Computed values

BEEF-vdW run on Y3BiC6N12 in R3 (remark: doubtful: it includes the strain energy of another functional's geometry) finished: enthalpy of mixing ΔH_mix from the R-3c end members Y2C3N6 and Bi2C3N6 = -1.884 meV per atom